Computed values

At the GGA-PBEsol level, the band of the symmetric C-H stretch of CH3 bonded to Si (the higher in wavenumber of 2 such; 2 modes per cell) at the reacting site after the step SiMe3Cl → SiMe3* + Cl* on bare monoclinic HfO2(-111) (1.3 nm² cell) (remark: not checked against measurements; the product may have lower forms) shows an out-of-plane IR intensity per cell of 2.0 km/mol.
According to r2SCAN+rVV10, the ligand transfer Cl* + HI → I* + HCl, which hands I to a top Cu atom (originally bonded to 3 Cl) on CuCl (110) surface (1.60 nm² surface cell) (remark: the whole slab distorted, so it may not be the real surface) has a product-state length of the new I-Cu bond of 2.53 angstrom.
At the r2SCAN+rVV10 level, a shorted capacitor of polar (Pca21) Hf0.5Zr0.5O2 (111) between Ir(111) electrodes (6 cation planes thick, ordered alloy, fcc Ir strained to fit the film, abrupt single-domain model, polarization counted from cubic fluorite, polarized from bottom to top, with one O vacancy just under cation plane 6 from the bottom (by its place in the cubic fluorite), on a site that is threefold in the bulk, one per 45 Å², neutral cell, planes counted from the interface that the polarization points away from) (remark: not checked against measurements; the vacancy moved to another sort of site, and these values are for that one) shows an average Bader charge of the cations in cation plane 1 of 2.60 e, an average Bader charge of the cations in cation plane 2 of 2.67 e, an average Bader charge of the cations in cation plane 3 of 2.67 e, an average Bader charge of the cations in cation plane 4 of 2.67 e, an average Bader charge of the cations in cation plane 5 of 2.67 e and an average Bader charge of the cations in cation plane 6 of 2.48 e.
At the HSE06 + transition-state theory with r2SCAN prefactors level, the V_O+H complex in a-InNbO with In:Nb = 5:1 (average over sites) (remark: a learned potential made the glass; not checked against measurements) shows a base-10 logarithm of the transition-state-theory rate (per second) of the lowest-barrier H hop between metal neighbors, q = +1, 100 °C of -7.0, a base-10 logarithm of the transition-state-theory rate (per second) of the lowest-barrier H hop between metal neighbors, q = +1, 250 °C of -1.3 and a base-10 logarithm of the transition-state-theory rate (per second) of the lowest-barrier H hop between metal neighbors, q = +1, 400 °C of 1.8.
According to HSE06 on r2SCAN geometries, a Zn atom (bonded to 4 O; 2.70 Å from the defect) at an O vacancy with one H 3.6 Å away (charge -1; as H on metal; the missing O was bonded to 1 In, 2 Ga and 1 Zn; the metals nearest to the vacant site are Ga at 1.3 Å, In at 1.7 Å, Zn at 2.7 Å, Ga at 3.1 Å and Zn at 3.3 Å) in amorphous multicomponent oxide with In, Ga and Zn cations in a mole ratio of 2:1:3 (remark: such values missed their lab check; a learned potential made the glass; metals trap two of the electrons, and in HSE06 such forms are almost never as stable as charge +1) has a ⁶⁷Zn quadrupolar coupling constant C_Q of 30.3 MHz.
According to DD-RSH-CAM, Cu on Si's site in GeSi3 (P-4m2) (an ordered alloy, on the 2g site with 2 Si + 2 Ge neighbours at a mean 2.38 Å) (remark: may be too deep; less sure for a partly filled d or f shell; a charge may not be stable; this method missed its lab check) has a (-/2-) defect level below the bottom of the conduction band of 0.02 eV.
At the RPBE//r2SCAN+rVV10 level, non-crystalline Si2N2O with surface densities of 1.7 NH2, 3.4 OH and 3.4 NH per nm², after adsorbing 3.4 HF per nm² (1.18 nm² surface cell) (remark: a rebuilt layer, which a real surface needn't reach; one patch of a glass that a learned potential made; the starting surface has a lower form) shows a vacuum-level shift ΔE_vac from the unmodified surface, with the slab-interior potential as reference of -0.20 eV.
According to HSE06 on r2SCAN geometries, hexagonal AlN (P63mc) with Ge substituting for 2.78% of the Al atoms (1.3×10²¹ cm⁻³) (periodic charge-neutral doping, pristine r2SCAN lattice constants, SOC not included) (remark: not checked against measurements) has a calculated mean energy of the majority-spin Ge s level in the gap above the valence band edge of 4.14 eV, a calculated onset of the majority-spin Ge s-derived gap state above the VBM of 3.98 eV, a calculated majority-spin Ge s gap-level top, E − E_VBM of 4.19 eV, a percent occupancy of the majority-spin Ge s level in the forbidden gap of 100 % and a Ge character of the majority-spin Ge s level in the band gap of 36 %.
At the rev-vdW-DF2 level, H2 on the (001) face of Al/Cu-terminated η2-CuAl in the b < c < a setting shows a ΔZPE of adsorption of 0.04 eV, a sum of net atomic Bader charges over the adsorbate of -0.02 e, a ΔΦ upon adsorption (1 adsorbate per 1.23 nm²) of -0.01 eV and a maximum harmonic vibrational wavenumber of the adsorbate of 4264 cm-1.
According to ωB97M-V//r2SCAN+rVV10, the ClF3/β-Si3N4(0001) adsorption system, bare surface (coverage 0.67 per nm², reacted: split into Cl (on N) and 3 × F (on Si), 3 Cl-F bonds opened) (remark: not checked against measurements; its spin isn't that in which it was relaxed; the surface is metastable, as it has a lower form) has a reaction energy for chemisorption from the gas, with reaction at the surface (negative = exothermic) of -12.73 eV.
According to r²SCAN, an O atom (bonded to 1 In, 1 Ga and 2 Zn; 3.61 Å from the defect) at interstitial H (charge +1; as a hydroxyl; nearest metals Zn at 2.4 Å, Zn at 2.5 Å, In at 2.6 Å, Ga at 2.6 Å and Ga at 2.8 Å) in amorphous multicomponent oxide with In, Ga and Zn cations in a mole ratio of 4:1:1 (remark: such values missed their lab check; a learned potential made the glass) has a C_Q(¹⁷O) of -2.88 MHz and an electric field gradient asymmetry parameter of 0.87.
According to ωB97M-V/SMD//B3LYP-D4 with 12 explicit outer waters, the reaction of [In(H2O)6]³⁺ with C3H6NO2⁻ in water to give [In(C3H7NO2)(OH)(H2O)4]²⁺ and H2O (ligand, in any protonation state: L-alaninate) (remark: this method missed its lab check; the method's mean absolute error on like measurements is 2.5 log units; a structure keeps a stray imaginary mode) has a binding constant expressed as log10 K at 25 °C of 9.3 and a standard Gibbs free energy of reaction at 25 °C of -52.9 kJ/mol.
According to PBEsol on HSE06 geometries, Sr_Ga in wurtzite gallium(III) nitride (+1 charge state, spin-1, near-Cs symmetry) has a net spin magnetization summed over all Ga sites of 0.00 electrons, a net spin magnetization summed over all N sites of 1.92 electrons and a net spin magnetization summed over all Sr sites of 0.08 electrons.
According to GGA-PBEsol, the band of the Si-O stretch of OH bonded to Si (the 3rd highest in wavenumber of 3 such; one mode per cell) at the reacting site after the step (O)2Hf(NEtMe)2* + H2O → (O)2Hf(NEtMe)(OH)* + HNEtMe (earlier: Hf(NEtMe)4 binds at O-H and loses NEtMe as HNEtMe, then the grafted group loses NEtMe as HNEtMe to another O-H) on amorphous SiO2 surface with 4.1 OH groups per nm² (cell area 1.5 nm²) (remark: not checked against measurements; one small patch, and a learned potential made the glass; the product may have lower forms; rough, from few k-points) has an IR band intensity per simulation cell (sum over both field directions parallel to the surface) of 220 km/mol.
According to DD-r2SCAN, Se_Ge in germanium-I (lowest-energy structure taken separately for each charge) has a defect relaxation volume for q = 0 of 15.1 Å3, a formation energy sensitivity to equibiaxial tensile strain in the (001) plane for the defect with charge 0, ∂E_form/∂ε of -91 meV/% and a formation energy change per unit tensile strain under [110] uniaxial stress, defect charge 0 of -45 meV/%.
At the harmonic transition-state theory on rev-vdW-DF2 level, the reaction Sc(Me-amd)Cp2* → Sc(Me-amd)(Cp)* + (Cp)* on Al/Sc-terminated Al3Sc(111) precovered with 2.0 (Cp) per nm² (2.03 nm² cell, Me-amd: N,N'-dimethylacetamidinate) (remark: this method missed its lab check on clean surfaces' barriers; the path may rise further; only an estimate, as no saddle converged; may be too fast, as any rise to the separated fragments isn't counted) shows a log₁₀ of the forward rate constant k_f (s⁻¹) at 200 °C of 4.7, a log₁₀ of the forward rate constant k_f (s⁻¹) at 300 °C of 5.9 and a log₁₀ of the forward rate constant k_f (s⁻¹) at 400 °C of 6.8.